Calculated properties

When CdAlTlTe<sub>4</sub> (I-4, no. 82) is calculated with LAK (remark: doubtful: it includes the strain energy of another functional's geometry), the heat of formation is -0.38 eV atom⁻¹.

When Bi<sub>2</sub>RuAlO<sub>6</sub> (P4/mmm, no. 123) is calculated with r2SCAN (remark: doubtful), the spin polarization near the Fermi level is -65.60 % and the max. atomic spin moment m<sub>s</sub> is 0.883 μ_B.